DFT results

Eu3V2O7 [I4/mmm]; r²SCAN; bulk modulus: 177 GPa
Ca3Fe12Ti16VO48 [R3]; r2SCAN+U; bulk modulus: 207 GPa
Zn2BeO3 [Imm2]; r²SCAN; bulk modulus: 168 GPa
YAg2In [Fm-3m]; r2SCAN+rVV10; bulk modulus: 90 GPa
Li2Mn3F8 [P-1]; r2SCAN+U; bulk modulus: 68 GPa
V2CP MAX phase; r²SCAN; bulk modulus: 238 GPa
Y2Si3 [P-1]; PBEsol; bulk modulus: 88 GPa
VFe6Ge [P4/mmm]; r²SCAN; bulk modulus: 181 GPa
TbNi3Cu2 [P6/mmm]; r²SCAN; bulk modulus: 153 GPa
Ca2PbSi3O9 [P-1]; r²SCAN; bulk modulus: 71 GPa
Ga4Bi3As [P-43m]; r2SCAN+rVV10; bulk modulus: 50 GPa
ThMn3Al2 [Cmmm]; r²SCAN; bulk modulus: 84 GPa
Hf5Sn3C [P6_3/mcm]; r²SCAN; bulk modulus: 130 GPa
MnZrO3 [R-3]; r2SCAN+U; bulk modulus: 156 GPa
Zr5CuSn3 [P6_3/mcm]; r2SCAN+rVV10; bulk modulus: 121 GPa
Na2AgAlP2 [Cmce]; r2SCAN+rVV10; bulk modulus: 51 GPa
Rb2Bi3 [Immm]; r2SCAN+rVV10; bulk modulus: 24 GPa
BaMg2Ga2N4 [Cm]; r2SCAN+rVV10; bulk modulus: 132 GPa
V3Ni4As4 [Pm]; r²SCAN; bulk modulus: 138 GPa
Hf2Rh3In2 [R-3m]; r²SCAN; bulk modulus: 148 GPa
Cu2ScO4 [C2/c]; r²SCAN; bulk modulus: 187 GPa
Pd2Sn3 [P63/mmc]; r²SCAN; bulk modulus: 100 GPa
Hf3MoZn2 [Cmmm]; r²SCAN; bulk modulus: 130 GPa
K3Cu2Br6 [I4/mmm]; r²SCAN; bulk modulus: 24 GPa